AlB3As4 in No. 160, under 20 GPa pressure | DFT-PBEsol | min. optical phonon freq. at Γ (imag. as negative) 38.35 cm⁻¹
GaAlTe3 in No. 9, under biaxial strain of -2% in the (100) plane | DFT-PBEsol | energy relative to the unstrained structure 5.544 meV atom⁻¹ | avg. in-plane stress (+ = tension) -1.534 GPa
rhombohedral sodium azide | DFT-PBEsol | c44 -0.66 GPa
AlNiRh2 in No. 123 | MACE-MPA-0 (machine-learned potential) | mean atomic volume 13.1 Å^3/atom
GaCuRhCa2 in No. 44, under 1.5 GPa pressure | DFT-r2SCAN | density of electronic states g(E) within roughly 0.2 eV on either side of the Fermi level 0.474 states/eV per atom
Ga5P3Sb2 in R3m | HISS | calculated bandgap energy 0.75 eV
CdRh in No. 198 | PET-OMat-S (machine-learned potential) | mean atomic volume 17.5 Å^3/atom
Ga3LaMg4 in No. 123 | mBEEF | density of electronic states g(E) within roughly 0.2 eV on either side of the Fermi level 0.353 states/eV per atom
AlInBeSe4 in No. 82 | DFT-r2SCAN | hole eff. mass (directional harmonic avg.) 0.450 mₑ | VRH shear modulus G 26.95 GPa | Hill-averaged Young's modulus 67.80 GPa | c11 68.94 GPa | c12 32.73 GPa | c13 36.87 GPa
AuCs4HCl2 in No. 10, [010] axis strained uniaxially by +1% | PET-MAD-S 1.6 (machine-learned potential) | min. optical phonon freq. at Γ (imag. as negative) 24.59 cm⁻¹
Al3Sc2LaN6 in No. 156 | DFT-PBEsol | mean atomic volume 10.6 Å^3/atom
CdSrSbH in No. 156 | MACE-MPA-0 (machine-learned potential) | mean atomic volume 24.1 Å^3/atom
AgCaGe in No. 194 | MACE-MPA-0 (machine-learned potential) | c44 27.51 GPa | polycrystalline Poisson's ratio ν (Hill average) 0.255 | polycrystalline longitudinal sound velocity 4.008 km/s | transverse wave speed cT in a polycrystalline solid 2.300 km/s | θD from elastic constants 269.5 K
zirconium disulphide (ZrS2) in No. 166 | vdW-DF | mean atomic volume 25.2 Å^3/atom
TlPbCsCl6 in No. 149 | mBEEF (remark: doubtful) | hole eff. mass (directional harmonic avg.) 6.398 mₑ
Zr2S in No. 194, [0001] axis strained uniaxially by +1.5% | DFT-r2SCAN | min. optical phonon freq. at Γ (imag. as negative) 83.24 cm⁻¹
Al5InPAs5 in No. 25, under 4 GPa pressure | DFT-HSE06 | calculated bandgap energy 1.89 eV
AlHf2Si2 in No. 71, under biaxial strain of -0.8% in the (010) plane | DFT-PBEsol | min. optical phonon freq. at Γ (imag. as negative) 91.57 cm⁻¹
NiRhRu2 in No. 10 | DFT-r2SCAN (remark: doubtful: the average over energy may be far from the value at the Fermi level itself, and can even change the other way) | density of electronic states g(E) within roughly 0.2 eV on either side of the Fermi level 1.279 states/eV per atom
SnCu2GeP4 in No. 82 | MACE-MPA-0 (machine-learned potential) | VRH shear modulus G 24.15 GPa | Hill-averaged Young's modulus 64.46 GPa | c11 81.95 GPa | c12 57.16 GPa | c13 53.60 GPa | c33 92.00 GPa
Al7P2As3Sb2 in R3m | GFN1-xTB (tight binding) (remark: without LO-TO splitting) | highest optical phonon frequency at Γ 461 cm⁻¹
AuNaGeSe2 in No. 13 | DFT-PBEsol | total (electronic + ionic) dielectric constant 21.9
MgCd2Te3 in Cmc21, -2.25% uniaxial strain along [001], other dimensions held | DFT-r2SCAN | mean NN distance 2.788 Å | shortest Mg nearest-neighbour distance 2.768 Å | longest Mg–X distance (X = first-shell neighbor) 2.777 Å
NiSnO3 in R-3, -1.5% uniaxial strain along [11-20] | DFT-PBEsol | magnetic moment per atom 0.40 μ_B/atom